Calculated properties

r2SCAN run on monoclinic Pb2SnO6 [C2/m, monoclinic], temperature: 300 finished: phonon thermal conductivity along the c axis at 300 K from r2SCAN Boltzmann transport calculations = 8.04 W/(m·K)
r2SCAN+rVV10 run on hexagonal CsNdO2 [P63/mmc, hexagonal], temperature: 300 finished: phonon thermal conductivity along the c axis at 300 K from r2SCAN Boltzmann transport calculations = 4.41 W/(m·K)